Q: What does HSE06 give for the O vacancy in magnesium oxide (MgO) (space group #225) (charge state q = 0) (remark: a lower structure may have been missed; this charge state may not be the stable one)?
A: The vacancy–Mg distance (6 nearest Mg atoms) is 2.11 Å.